Simulation summary

At the r²SCAN + SOC level, positive charge carriers (holes) in NaCl-type RbBr shows a Seebeck coefficient at 300 K (doping 1e+18 per cm³) of 679 μV/K, a Seebeck coefficient at 300 K (doping 1e+19 per cm³) of 481 μV/K, a Seebeck coefficient at 300 K (doping 1e+20 per cm³) of 287 μV/K and a Seebeck coefficient at 300 K (doping 1e+21 per cm³) of 126 μV/K.
At the HSE06 + SOC level, electrons in Li2GeO3 (Cmc21) shows a Seebeck coefficient at 300 K (doping 1e+18 per cm³) of -411 μV/K, a Seebeck coefficient at 300 K (doping 1e+19 per cm³) of -220 μV/K and a Seebeck coefficient at 300 K (doping 1e+20 per cm³) of -72 μV/K.
According to r²SCAN + SOC, electrons in the conduction band of Sr$_5$Si$_2$N$_6$ (C2/c) has a Seebeck coefficient at 300 K (doping 1e+18 per cm³) of -386 μV/K, a Seebeck coefficient at 300 K (doping 1e+19 per cm³) of -197 μV/K and a Seebeck coefficient at 300 K (doping 1e+20 per cm³) of -59 μV/K.
At the r²SCAN + SOC level, electrons in the conduction band of CuBiLa$_2$S$_5$ (Pnma) (remark: The undoped crystal's own electrons and holes change the coefficient by 10 μV/K or more up to 10¹⁸ per cm³ at 900 K, and the second set's often at heavier doping and lower temperature too. Those values hang on the gap, and on giving electrons and holes the same relaxation time. r2SCAN usually makes a gap too narrow. HSE06 gives these bands a gap of 1.56 eV) shows a Seebeck coefficient at 300 K (doping 1e+18 per cm³) of -600 μV/K, a Seebeck coefficient at 300 K (doping 1e+19 per cm³) of -401 μV/K, a Seebeck coefficient at 300 K (doping 1e+20 per cm³) of -204 μV/K and a Seebeck coefficient at 300 K (doping 1e+21 per cm³) of -49 μV/K.
According to r²SCAN + SOC, electrons in the conduction band of CaSr$_2$BaSb$_2$O (I4mm) has a Seebeck coefficient at 300 K (doping 1e+18 per cm³) of -345 μV/K, a Seebeck coefficient at 300 K (doping 1e+19 per cm³) of -163 μV/K and a Seebeck coefficient at 300 K (doping 1e+20 per cm³) of -49 μV/K.
At the r²SCAN + SOC level, positive charge carriers (holes) in K$_2$NaN$_3$H$_6$ (P4$_2$/m) (remark: The holes are so heavy that they may hop rather than move in bands, which the calculation assumes) shows a Seebeck coefficient at 300 K (doping 1e+18 per cm³) of 726 μV/K, a Seebeck coefficient at 300 K (doping 1e+19 per cm³) of 528 μV/K, a Seebeck coefficient at 300 K (doping 1e+20 per cm³) of 329 μV/K and a Seebeck coefficient at 300 K (doping 1e+21 per cm³) of 132 μV/K.
According to r²SCAN + SOC, electrons in Bi4GeTe6S (P-3m1) (remark: The undoped crystal's own electrons and holes change the coefficient by 10 μV/K or more up to 10¹⁹ per cm³ at 300 K, up to 10¹⁹ at 600 K and up to 10²⁰ at 900 K, and the second set's often at heavier doping and lower temperature too. Those values hang on the gap, and on giving electrons and holes the same relaxation time. r2SCAN usually makes a gap too narrow. HSE06 gives these bands a gap of 0.07 eV) has a Seebeck coefficient at 300 K (doping 1e+18 per cm³) of -46 μV/K, a Seebeck coefficient at 300 K (doping 1e+19 per cm³) of -134 μV/K and a Seebeck coefficient at 300 K (doping 1e+20 per cm³) of -47 μV/K.
According to HSE06 + SOC, electrons in the conduction band of Ge$_3$AsP$_2$ (C2/m) has a Seebeck coefficient at 300 K (doping 1e+18 per cm³) of -468 μV/K, a Seebeck coefficient at 300 K (doping 1e+19 per cm³) of -279 μV/K, a Seebeck coefficient at 300 K (doping 1e+20 per cm³) of -146 μV/K and a Seebeck coefficient at 300 K (doping 1e+21 per cm³) of -69 μV/K.